First-principles data

Task: estimate the r2SCAN meta-GGA result for Ba2Pt3ZnSi4 (P-4m2).
Answer: barium electric field gradient (Vzz) 4.04 ×10²¹ V/m², asymmetry parameter of the electric field gradient at Ba 0.83, Ba quadrupolar coupling constant CQ (absolute value) 23.0 MHz, highest ν_NQR(Ba) 12.8 MHz, zinc electric field gradient (Vzz) -1.53 ×10²¹ V/m² and asymmetry parameter of the electric field gradient at Zn 0.00

Task: estimate the r2SCAN meta-GGA result for GeSiZr2 (#11).
Answer: germanium electric field gradient (Vzz) -5.27 ×10²¹ V/m², asymmetry parameter of the electric field gradient at Ge 0.12, Ge quadrupolar coupling constant CQ (absolute value) 25.0 MHz, highest ν_NQR(Ge) 4.16 MHz, silicon electric field gradient (Vzz) -2.45 ×10²¹ V/m² and asymmetry parameter of the electric field gradient at Si 0.10

Task: estimate the r2SCAN meta-GGA result for AgLa4Pt3 (#25).
Answer: silver electric field gradient (Vzz) 8.20 ×10²¹ V/m² and asymmetry parameter of the electric field gradient at Ag 0.29

Q: What does r2SCAN meta-GGA give for laurionite-type HIOPb?
A: The hydrogen electric field gradient (Vzz) is 4.28 ×10²¹ V/m², the asymmetry parameter of the electric field gradient at H is 0.00, the H quadrupolar coupling constant CQ (absolute value) is 0.296 MHz, the highest ν_NQR(H) is 0.222 MHz, the iodine electric field gradient (Vzz) is 7.48 ×10²¹ V/m² and the asymmetry parameter of the electric field gradient at I is 0.12.

Task: estimate the r2SCAN meta-GGA result for Au2PdZn4 (#65).
Answer: palladium electric field gradient (Vzz) 5.51 ×10²¹ V/m², asymmetry parameter of the electric field gradient at Pd 0.45, Pd quadrupolar coupling constant CQ (absolute value) 87.9 MHz and highest ν_NQR(Pd) 25.4 MHz

Task: estimate the r2SCAN+rVV10 result for C12H12ClNO5 (#4).
Answer: nitrogen electric field gradient (Vzz) -5.35 ×10²¹ V/m², asymmetry parameter of the electric field gradient at N 0.51, N quadrupolar coupling constant CQ (absolute value) 2.64 MHz, highest ν_NQR(N) 2.32 MHz, chlorine electric field gradient (Vzz) 34.5 ×10²¹ V/m² and asymmetry parameter of the electric field gradient at Cl 0.12

Q: What does r2SCAN meta-GGA give for Cu10MgSr (#47)?
A: The strontium electric field gradient (Vzz) is 5.44 ×10²¹ V/m², the asymmetry parameter of the electric field gradient at Sr is 0.10, the Sr quadrupolar coupling constant CQ (absolute value) is 40.1 MHz, the highest ν_NQR(Sr) is 6.68 MHz, the magnesium electric field gradient (Vzz) is 1.73 ×10²¹ V/m² and the asymmetry parameter of the electric field gradient at Mg is 0.12.

Q: What does r2SCAN+rVV10 give for LaRhBi2 (P4/nmm)?
A: The lanthanum electric field gradient (Vzz) is -3.96 ×10²¹ V/m², the asymmetry parameter of the electric field gradient at La is 0.00, the La quadrupolar coupling constant CQ (absolute value) is 19.7 MHz, the highest ν_NQR(La) is 4.23 MHz, the rhodium electric field gradient (Vzz) is -2.42 ×10²¹ V/m² and the asymmetry parameter of the electric field gradient at Rh is 0.00.

Task: estimate the r2SCAN meta-GGA result for Pd2PtTi (#63).
Answer: titanium electric field gradient (Vzz) -1.96 ×10²¹ V/m², asymmetry parameter of the electric field gradient at Ti 0.07, Ti quadrupolar coupling constant CQ (absolute value) 11.7 MHz, highest ν_NQR(Ti) 2.51 MHz, palladium electric field gradient (Vzz) 5.17 ×10²¹ V/m² and asymmetry parameter of the electric field gradient at Pd 0.09

Task: estimate the r2SCAN meta-GGA result for Ag9La11Pd4 (#65).
Answer: palladium electric field gradient (Vzz) 8.88 ×10²¹ V/m², asymmetry parameter of the electric field gradient at Pd 0.24, Pd quadrupolar coupling constant CQ (absolute value) 142 MHz and highest ν_NQR(Pd) 42.0 MHz

Q: What does r2SCAN meta-GGA give for Au2Ca8Pd (#12)?
A: The palladium electric field gradient (Vzz) is -3.93 ×10²¹ V/m², the asymmetry parameter of the electric field gradient at Pd is 0.83, the Pd quadrupolar coupling constant CQ (absolute value) is 62.7 MHz and the highest ν_NQR(Pd) is 17.0 MHz.

Q: What does r2SCAN+rVV10 give for AsBrMgSr (#166)?
A: The bromine electric field gradient (Vzz) is -0.87 ×10²¹ V/m², the asymmetry parameter of the electric field gradient at Br is 0.00, the Br quadrupolar coupling constant CQ (absolute value) is 6.49 MHz and the highest ν_NQR(Br) is 3.25 MHz.

Q: What does r2SCAN meta-GGA give for HfPt2ScSr (#119)?
A: The strontium electric field gradient (Vzz) is 4.75 ×10²¹ V/m², the asymmetry parameter of the electric field gradient at Sr is 0.00, the Sr quadrupolar coupling constant CQ (absolute value) is 35.0 MHz, the highest ν_NQR(Sr) is 5.84 MHz, the scandium electric field gradient (Vzz) is 3.86 ×10²¹ V/m² and the asymmetry parameter of the electric field gradient at Sc is 0.00.

Task: estimate the r2SCAN meta-GGA result for GaMnY (#62).
Answer: yttrium electric field gradient (Vzz) -2.64 ×10²¹ V/m², asymmetry parameter of the electric field gradient at Y 0.96, manganese electric field gradient (Vzz) 1.58 ×10²¹ V/m², asymmetry parameter of the electric field gradient at Mn 0.29, Mn quadrupolar coupling constant CQ (absolute value) 12.6 MHz and highest ν_NQR(Mn) 3.72 MHz

Task: estimate the r2SCAN meta-GGA result for NbNiSi (#62).
Answer: niobium electric field gradient (Vzz) 3.55 ×10²¹ V/m², asymmetry parameter of the electric field gradient at Nb 0.80, Nb quadrupolar coupling constant CQ (absolute value) 27.5 MHz, highest ν_NQR(Nb) 4.33 MHz, nickel electric field gradient (Vzz) 1.90 ×10²¹ V/m² and asymmetry parameter of the electric field gradient at Ni 0.01

Q: What does r2SCAN meta-GGA give for C2InSnV4 (#187)?
A: The indium electric field gradient (Vzz) is -20.4 ×10²¹ V/m², the asymmetry parameter of the electric field gradient at In is 0.02, the In quadrupolar coupling constant CQ (absolute value) is 381 MHz, the highest ν_NQR(In) is 63.5 MHz, the tin electric field gradient (Vzz) is -26.4 ×10²¹ V/m² and the asymmetry parameter of the electric field gradient at Sn is 0.02.

Task: estimate the r2SCAN+U result for InMo2O8V (#164).
Answer: indium electric field gradient (Vzz) -4.30 ×10²¹ V/m², asymmetry parameter of the electric field gradient at In 0.03, In quadrupolar coupling constant CQ (absolute value) 80.2 MHz, highest ν_NQR(In) 13.4 MHz, vanadium electric field gradient (Vzz) 7.63 ×10²¹ V/m² and asymmetry parameter of the electric field gradient at V 0.29

Q: What does r2SCAN meta-GGA give for Co3GeMn2 (#164)?
A: The germanium electric field gradient (Vzz) is 0.12 ×10²¹ V/m², the asymmetry parameter of the electric field gradient at Ge is 0.00, the Ge quadrupolar coupling constant CQ (absolute value) is 0.580 MHz and the highest ν_NQR(Ge) is 0.097 MHz.

Q: What does r2SCAN+rVV10 give for CdClSbSe2 (#12)?
A: The antimony electric field gradient (Vzz) is -18.0 ×10²¹ V/m², the asymmetry parameter of the electric field gradient at Sb is 0.05, the Sb quadrupolar coupling constant CQ (absolute value) is 236 MHz, the highest ν_NQR(Sb) is 70.9 MHz, the chlorine electric field gradient (Vzz) is -7.59 ×10²¹ V/m² and the asymmetry parameter of the electric field gradient at Cl is 0.58.

Q: What does r2SCAN+U give for Na2CuPt2O6 (C2/m)?
A: The sodium electric field gradient (Vzz) is -0.66 ×10²¹ V/m², the asymmetry parameter of the electric field gradient at Na is 0.27, the Na quadrupolar coupling constant CQ (absolute value) is 1.67 MHz, the highest ν_NQR(Na) is 0.843 MHz, the copper electric field gradient (Vzz) is 21.6 ×10²¹ V/m² and the asymmetry parameter of the electric field gradient at Cu is 0.16.

Task: estimate the r2SCAN meta-GGA result for UHfN2 (R-3m).
Answer: hafnium electric field gradient (Vzz) 0.81 ×10²¹ V/m², asymmetry parameter of the electric field gradient at Hf 0.00, Hf quadrupolar coupling constant CQ (absolute value) 66.4 MHz, highest ν_NQR(Hf) 14.2 MHz, nitrogen electric field gradient (Vzz) -0.09 ×10²¹ V/m² and asymmetry parameter of the electric field gradient at N 0.00

Q: What does r2SCAN meta-GGA give for AlScTiZn (#119)?
A: The scandium electric field gradient (Vzz) is 1.47 ×10²¹ V/m², the asymmetry parameter of the electric field gradient at Sc is 0.00, the Sc quadrupolar coupling constant CQ (absolute value) is 7.82 MHz, the highest ν_NQR(Sc) is 1.68 MHz, the titanium electric field gradient (Vzz) is 1.82 ×10²¹ V/m² and the asymmetry parameter of the electric field gradient at Ti is 0.00.

Q: What does r2SCAN meta-GGA give for Cu2Sn4Y3 (#12)?
A: The copper electric field gradient (Vzz) is 1.82 ×10²¹ V/m², the asymmetry parameter of the electric field gradient at Cu is 0.92, the Cu quadrupolar coupling constant CQ (absolute value) is 9.69 MHz and the highest ν_NQR(Cu) is 5.48 MHz.

Q: What does r2SCAN meta-GGA give for Y2CuGa (P4/mmm)?
A: The gallium electric field gradient (Vzz) is -4.94 ×10²¹ V/m², the asymmetry parameter of the electric field gradient at Ga is 0.00, the Ga quadrupolar coupling constant CQ (absolute value) is 20.4 MHz and the highest ν_NQR(Ga) is 10.2 MHz.